Simulation summary

With DFT-r2SCAN, we obtain for Ba3MgPt2O9 [P-3m1] a root mean square atomic displacement (O, ∥ c, 298 K) of 0.101 Å and a r.m.s. amplitude of thermal vibration of O transverse to the c-axis at T = 298 K of 0.103 Å.

Calculations on GaCr3HfSe8 [R3m] with DFT-r2SCAN yield a root mean square atomic displacement (Ga, ∥ c, 298 K) of 0.088 Å, a r.m.s. amplitude of thermal vibration of Ga transverse to the c-axis at T = 298 K of 0.090 Å, a root mean square atomic displacement (Cr, ∥ c, 298 K) of 0.088 Å, a r.m.s. amplitude of thermal vibration of Cr transverse to the c-axis at T = 298 K of 0.085 Å, a root mean square atomic displacement (Hf, ∥ c, 298 K) of 0.082 Å and a r.m.s. amplitude of thermal vibration of Hf transverse to the c-axis at T = 298 K of 0.099 Å.

Calculations on Ba2ZrTe2S2 [I4/mmm] with r2SCAN+rVV10 yield a root mean square atomic displacement (S, ∥ c, 298 K) of 0.119 Å and a r.m.s. amplitude of thermal vibration of S transverse to the c-axis at T = 298 K of 0.106 Å.

With r2SCAN+U, we obtain for AgCrF4 [P21/c] a root mean square displacement (RMSD) of Ag along the crystallographic a axis at 298 K of 0.319 Å, an Ag rms displacement from equilibrium along b, ⟨u_b²⟩^(1/2), at 298 K of 0.287 Å, a root mean square atomic displacement (Ag, ∥ c, 298 K) of 0.209 Å, a root mean square displacement (RMSD) of Cr along the crystallographic a axis at 298 K of 0.098 Å, a Cr rms displacement from equilibrium along b, ⟨u_b²⟩^(1/2), at 298 K of 0.077 Å and a root mean square atomic displacement (Cr, ∥ c, 298 K) of 0.076 Å.

With DFT-r2SCAN, we obtain for ZnGa2SiAs4 [I-42m] a root mean square atomic displacement (Zn, ∥ c, 298 K) of 0.103 Å, a r.m.s. amplitude of thermal vibration of Zn transverse to the c-axis at T = 298 K of 0.101 Å, a root mean square atomic displacement (Ga, ∥ c, 298 K) of 0.091 Å, a r.m.s. amplitude of thermal vibration of Ga transverse to the c-axis at T = 298 K of 0.091 Å, a root mean square atomic displacement (Si, ∥ c, 298 K) of 0.081 Å and a r.m.s. amplitude of thermal vibration of Si transverse to the c-axis at T = 298 K of 0.083 Å.

Calculations on Bi2SeS2 [R-3m] with r2SCAN+rVV10 yield a root mean square atomic displacement (Bi, ∥ c, 298 K) of 0.121 Å, a r.m.s. amplitude of thermal vibration of Bi transverse to the c-axis at T = 298 K of 0.103 Å, a root mean square atomic displacement (Se, ∥ c, 298 K) of 0.109 Å, a r.m.s. amplitude of thermal vibration of Se transverse to the c-axis at T = 298 K of 0.102 Å, a root mean square atomic displacement (S, ∥ c, 298 K) of 0.111 Å and a r.m.s. amplitude of thermal vibration of S transverse to the c-axis at T = 298 K of 0.109 Å.

With DFT-r2SCAN, we obtain for Cd2(SeO3)F2 [Pnma] a root mean square displacement (RMSD) of O along the crystallographic a axis at 298 K of 0.143 Å, an O rms displacement from equilibrium along b, ⟨u_b²⟩^(1/2), at 298 K of 0.096 Å, a root mean square atomic displacement (O, ∥ c, 298 K) of 0.133 Å, a root mean square displacement (RMSD) of F along the crystallographic a axis at 298 K of 0.100 Å, a F rms displacement from equilibrium along b, ⟨u_b²⟩^(1/2), at 298 K of 0.162 Å and a root mean square atomic displacement (F, ∥ c, 298 K) of 0.123 Å.

Calculations on CaMoN3 [C2/m] with DFT-r2SCAN yield a root mean square displacement (RMSD) of N along the crystallographic a axis at 298 K of 0.087 Å, a N rms displacement from equilibrium along b, ⟨u_b²⟩^(1/2), at 298 K of 0.087 Å and a root mean square atomic displacement (N, ∥ c, 298 K) of 0.081 Å.

With DFT-r2SCAN, we obtain for SrP2 [P21/c] a root mean square displacement (RMSD) of Sr along the crystallographic a axis at 298 K of 0.107 Å, a Sr rms displacement from equilibrium along b, ⟨u_b²⟩^(1/2), at 298 K of 0.117 Å, a root mean square atomic displacement (Sr, ∥ c, 298 K) of 0.116 Å, a root mean square displacement (RMSD) of P along the crystallographic a axis at 298 K of 0.106 Å, a P rms displacement from equilibrium along b, ⟨u_b²⟩^(1/2), at 298 K of 0.113 Å and a root mean square atomic displacement (P, ∥ c, 298 K) of 0.101 Å.

Calculations on BaCa2V2O8 [R-3] with DFT-r2SCAN yield a root mean square atomic displacement (O, ∥ c, 298 K) of 0.092 Å and a r.m.s. amplitude of thermal vibration of O transverse to the c-axis at T = 298 K of 0.105 Å.

Calculations on Cu3PSe3S [Cm] with DFT-r2SCAN yield a root mean square displacement (RMSD) of Se along the crystallographic a axis at 298 K of 0.099 Å, a Se rms displacement from equilibrium along b, ⟨u_b²⟩^(1/2), at 298 K of 0.093 Å, a root mean square atomic displacement (Se, ∥ c, 298 K) of 0.101 Å, a root mean square displacement (RMSD) of S along the crystallographic a axis at 298 K of 0.093 Å, a S rms displacement from equilibrium along b, ⟨u_b²⟩^(1/2), at 298 K of 0.100 Å and a root mean square atomic displacement (S, ∥ c, 298 K) of 0.091 Å.

With r2SCAN+U, we obtain for SrNiTeO6 [P312] a root mean square atomic displacement (O, ∥ c, 298 K) of 0.092 Å and a r.m.s. amplitude of thermal vibration of O transverse to the c-axis at T = 298 K of 0.082 Å.